Computed values

PBEsol on HSE06 geometries predicts that the Mg_Zr-Cl_O associate in m-zirconium oxide (charge 0, spin 1/2, on the O site with 3 Zr at a mean 2.09 Å, about C1 symmetry, nucleus: Zr with 7 O at 2.05 to 2.33 Å, 2.15 Å from the atom with the most spin) (remark: this charge is never the stable one) has a quadrupole coupling eQVzz/h of ⁹¹Zr of 24.2 MHz and a net spin on the atom (in its Voronoi cell) of -0.009 electrons.
DD-PBE0 on HSE06 geometries gives the W_Hf-F_O associate in hafnium zirconate (Pc) (polar orthorhombic phase, Hf and Zr in alternate (001) planes, charge +1, spin 1, on the O site with 2 Hf and 1 Zr at a mean 2.11 Å, about C1 symmetry, nucleus: Zr with 7 O at 2.03 to 2.29 Å, 3.38 Å from the atom with the most spin) (remark: not checked against measurements) a quadrupole coupling eQVzz/h of ⁹¹Zr of 22.4 MHz.
DD-PBE0 on HSE06 geometries gives the H_i-Vac_O associate in zirconium orthosilicate (I41/amd) (charge 0, spin 1/2, about Cs symmetry, nucleus: Zr with 7 O at 2.09 to 2.30 Å and 1 H at 2.36 Å, 3.76 Å from the atom with the most spin) (remark: not checked against measurements; this charge is never the stable one) a quadrupole coupling eQVzz/h of ⁹¹Zr of -43.9 MHz.